Simulation summary

At the r2SCAN level, In_{Mo} in moly disilicide (space group I4/mmm, no. 139) shows a q_Bader(In) of 0.48 e, a magnetic moment on the In atom of 0 μ_B, an Ω_rel of 10.8 Å3, a minimum In-Si distance of 2.73 angstrom and a minimum In-Mo distance of 3.19 angstrom.
At the r2SCAN level, the V_{P}–N_{P} center in cubic indium(III) phosphide (space group F-43m, no. 216) (charge +1) shows a net atomic charge from Bader analysis for one In atom 1.6 Å from the center of the defect of 0.92 e, a net atomic charge from Bader analysis for one In atom 3.0 Å from the center of the defect of 0.95 e, a Bader charge on a single In atom at 3.1 Å from the defect centre, the lower of 2 distinct values there of 0.54 e, a net Bader charge of one indium atom located 3.1 Å from the center of the defect, for the higher-valued of 2 kinds of site there of 0.97 e, a net atomic charge from Bader analysis for one P atom 3.3 Å from the center of the defect of -0.81 e and a net atomic charge from Bader analysis for one In atom 3.5 Å from the center of the defect of 0.72 e.